The etch step (*O)2SiCl2 + HCl(g) → (*O)SiCl3 + *OH (HCl breaking the Si-O back bond; once the site has reacted with 1 HCl) on α-cristobalite SiO2(101) surface with 4.9 single silanols/nm² (1.63 nm² surface cell) was studied in transition-state theory on HSE06-D3(BJ)//r2SCAN+rVV10 (remark: r2SCAN+rVV10 missed its lab check on barriers), where its log10 of the rate of crossing the barrier in s⁻¹ (from the gas at 1 Torr, per free site, 25 °C) equals -22.2, its log10 of the rate of crossing the barrier in s⁻¹ (from the gas at 1 Torr, per free site, 250 °C) equals -11.8, its log10 of the rate of crossing the barrier in s⁻¹ (from the gas at 1 Torr, per free site, 600 °C) equals -6.3, its log10 of the rate constant of crossing the barrier in s⁻¹ (from the adsorbed state, 25 °C) equals -18.8, its log10 of the rate constant of crossing the barrier in s⁻¹ (from the adsorbed state, 250 °C) equals -5.6 and its log10 of the rate constant of crossing the barrier in s⁻¹ (from the adsorbed state, 600 °C) equals 1.4.
The reaction N-H* + AlHMe2 → N-AlMe2* + H2 (first ligand exchange) on (0001) face of β-Si3N4 bearing 6.0 NH2 and 6.0 NH per 100 Å² (1.50 nm² supercell) was studied in transition-state theory on r2SCAN+rVV10 (remark: this method missed its lab check on barriers), where its log10 of the rate of crossing the barrier in s⁻¹ (from the gas at 1 Torr, per free site, 400 °C) equals 3.5, its log10 of the rate constant of crossing the barrier in s⁻¹ (from the adsorbed state, 100 °C) equals -0.9, its log10 of the rate constant of crossing the barrier in s⁻¹ (from the adsorbed state, 200 °C) equals 2.0, its log10 of the rate constant of crossing the barrier in s⁻¹ (from the adsorbed state, 300 °C) equals 3.9 and its log10 of the rate constant of crossing the barrier in s⁻¹ (from the adsorbed state, 400 °C) equals 5.2.
The reaction GeCl2(g) + Cl* → GeCl3* (insertion in a surface bond) at a surface Ge atom on chlorine-covered germanium (001) 2×1 surface (2.56 nm² surface cell) was studied in transition-state theory on ωB97M-V//r2SCAN+rVV10 with a CCSD(T) cluster correction (remark: not checked against measurements), where its log10 of the rate of crossing the barrier in s⁻¹ (from the gas at 1 Torr, per free site, 300 °C) equals -3.0, its log10 of the rate of crossing the barrier in s⁻¹ (from the gas at 1 Torr, per free site, 400 °C) equals -2.4, its log10 of the rate of crossing the barrier in s⁻¹ (from the gas at 1 Torr, per free site, 500 °C) equals -1.9, its log10 of the rate constant of crossing the barrier in s⁻¹ (from the adsorbed state, 300 °C) equals 5.7, its log10 of the rate constant of crossing the barrier in s⁻¹ (from the adsorbed state, 400 °C) equals 6.6 and its log10 of the rate constant of crossing the barrier in s⁻¹ (from the adsorbed state, 500 °C) equals 7.3.
Within transition-state theory on rev-vdW-DF2//r2SCAN+rVV10, the etch step SOCl2(g) → Cl (on 1 Ga) + SOCl (on 1 As) (SOCl2 breaking its S-Cl bond) on unpassivated GaAs(110) surface (1.35 nm² surface cell) (remark: not checked against measurements; a lower path may exist) is found to have a log10 of the rate of crossing the barrier in s⁻¹ (from the gas at 1 Torr, per free site, 600 °C) of 3.5, a log10 of the rate constant of crossing the barrier in s⁻¹ (from the adsorbed state, 25 °C) of 11.7, a log10 of the rate constant of crossing the barrier in s⁻¹ (from the adsorbed state, 250 °C) of 12.0 and a log10 of the rate constant of crossing the barrier in s⁻¹ (from the adsorbed state, 600 °C) of 12.2.